Simulation summary

formula; symmetry; case; method; result
vanadium tungsten molybdenum sulfide VW2MoS8; P3m1; at p = 1.5 GPa; PBE+D3(BJ); "lattice constant a 3.136 Å; lattice constant c 23.50 Å; density 6.397 g/cm³; mean distance to the nearest neighbour 2.383 Å; shortest distance from S to its first shell of neighbours 2.336 Å; longest distance from S to its first shell of neighbours 2.401 Å"
Ti5SiN8; F-43m; -1% biaxial strain parallel to (001); r2SCAN; "hole mass (harmonic mean over directions) 0.687 m_e; energy relative to the unstrained cell 2.988 meV/atom; mean in-plane stress, positive in tension -4.390 GPa"
CdHgSe2; P-4m2; on the lattice of ZnHgSe2; LDA; lowest optical phonon at the zone centre (negative if imaginary) -29.75 cm⁻¹
NaLiC2; Imm2; -; GW (G0W0@PBE); calculated band gap 5.68 eV
Ru3CN2; Amm2; -; PET-OMat-S (machine-learned potential); energy of formation 0.66 eV/atom
magnesium zinc oxide MgZn4O5; P3m1; +2% [1-100] uniaxial strain; PET-OMat-S (machine-learned potential); volume 12.5 Å³/atom
bismuth telluride Bi2Te3; -; two-dimensional crystal; PBE+D3(BJ); electron affinity 4.32 eV
lithium copper iodide Li2CuI3; P-3m1; -; PBEsol; "density 5.206 g/cm³; mean distance to the nearest neighbour 2.872 Å; lattice constant a 4.097 Å; lattice constant c 10.05 Å; mean distance from the I site to its 6 nearest neighbours 2.900 Å"
intermetallic FeRu; Pm-3m; +1% biaxial strain parallel to (001); RPBE; "density of states within about 0.4 eV of the Fermi level 0.950 states/eV per atom; largest spin moment on one atom 2.590 μB"
YLaSiGeO7; P1; -; r2SCAN; mean electron mass 0.51 m_e
tungsten molybdenum nitride W3Mo5N8; P-6m2; at p = 5 GPa; TPSS; density of states within about 0.4 eV of the Fermi level 0.377 states/eV per atom
MnFePd6; P4/mmm; -; PBE; "density 10.46 g/cm³; mean distance to the nearest neighbour 2.743 Å; lattice constant a 3.907 Å; lattice constant c 7.788 Å; mean distance from the Pd site to its 12 nearest neighbours 2.760 Å"